Simulation summary

Hg₂S₃Zn (space group Cmc2₁, no. 36) was studied in r²SCAN, where its Hg rms displacement from equilibrium along a, ⟨u_a²⟩^(1/2), at 298 K equals 0.165 angstrom, its rms displacement of Hg along the b axis at 298 K equals 0.167 angstrom, its root mean square atomic displacement (Hg, ∥ c, 298 K) equals 0.171 angstrom, its Zn rms displacement from equilibrium along a, ⟨u_a²⟩^(1/2), at 298 K equals 0.121 angstrom, its rms displacement of Zn along the b axis at 298 K equals 0.119 angstrom and its root mean square atomic displacement (Zn, ∥ c, 298 K) equals 0.119 angstrom.
Within r²SCAN, MnZr₂ (space group C2/m, no. 12) (remark: With all its spins parallel, the crystal lies 10 meV per spin above this order in r2SCAN, which is far less than in the model. So its spins don't follow the model, and none of these values can be relied on) is found to have a Néel point of 417 K, a largest spin-wave velocity of 20 km s⁻¹ and a slowest magnon speed of 14 km s⁻¹.
Nb on Mo's site in scheelite-type SrMoO4 (space group I41/a) (in the growth that favours it most) was studied in r²SCAN with HSE06 band edges (remark: further charges may be stable), where its midgap formation energy equals 0.87 eV.
CaAg2GaF8 (space group P2/m) was studied in r²SCAN shifted to the HSE06 gap, where its α_direct at λ = 589 nm equals 0.063 per μm and its maximum theoretical PV efficiency for a 0.5-micrometer-thick absorber (direct absorption only) equals 16.3 %.
Within r²SCAN+rVV10, Cu2HgI3Cl (space group Cm) is found to have a magnitude of the Hg quadrupole coupling constant of 193 MHz and a highest Hg NQR frequency of 100 MHz.
Pt₄Si₄Sr (space group I422, no. 97) was studied in r²SCAN, where its EFG tensor eigenvalue Vzz for Pt equals 29.3 ×10²¹ V/m² and its platinum electric field gradient (EFG) asymmetry parameter equals 0.32.
Within r²SCAN with spin–orbit coupling, Mn₂Pd₉Zn (space group P4/mmm, no. 123) is found to have a magnetic anisotropy constant K of -0.32 MJ/m³ and a magnetic anisotropy ΔE of -0.18 meV per magnetic atom.
Holes in the valence band of O₃PRb (space group P2₁/c, no. 14) was studied in r²SCAN with spin–orbit coupling (remark: The holes are so heavy that they may hop rather than move in bands, which the calculation assumes), where its (S²σ/τ)_max at T = 300 K equals 5.6 ×10¹⁰ W/(m K² s).
Within r²SCAN+rVV10, P3̄m1 BaMg₂Sb₂(101̄1) with a R3c BiFeO₃(112̄0) overlayer is found to have an interfacial work of separation of 0.98 J m⁻² and an interfacial dipole shift of -0.19 eV.
Within r²SCAN with spin–orbit coupling, Cr₃FeNi₁₂ (space group P4/mmm, no. 123) is found to have a magnetic anisotropy constant K of 0.17 MJ/m³, a magnetic anisotropy ΔE of 0.020 meV per magnetic atom, a μ₀H_K of 0.42 T and a hardness parameter κ of 0.46.
Co₂NiPt₃ (space group Cmmm, no. 65) was studied in r²SCAN, where its nickel electric field gradient (EFG) asymmetry parameter equals 0.17.
Ba2ZnFe2F14 (space group Pc) was studied in r²SCAN+U, where its effective hole mass along a direction 3° from the a axis equals 12 m₀, its b-axis hole effective mass equals 24 m₀ and its hole eff. mass (3° from ab-plane normal) equals 45 m₀.